Simulation summary

PBE gives CdZn7S2Se2Te4 (Pm) (remark: doubtful: it includes the strain energy of another functional's geometry) a Cd4SSeTe2–Zn4SSeTe2 mixing energy (R3m endmembers as reference) of 6.495 meV atom⁻¹. HSE03 gives Cd2Zn2SSeTe2 (Pm) (remark: doubtful: it includes the strain energy of another functional's geometry) a Cd4SSeTe2–Zn4SSeTe2 mixing energy (R3m endmembers as reference) of 11.89 meV atom⁻¹.